Simulation summary

| formula | space group | system | theory | energy in LDA above the lower structure in its try's report [meV per atom] |
|---|---|---|---|---|
| w-boron nitride | - | compare: structure | LDA against the same structure relaxed again | -44 |
| beryllium aluminium oxide | Fd-3m | compare: structure | LDA against the same structure relaxed again | 53 |
| D03 GaFe3 | - | compare: structure | LDA against the same structure relaxed again | -9 |
| YPt intermetallic | Cmcm | compare: structure | LDA against the same structure relaxed again | 12 |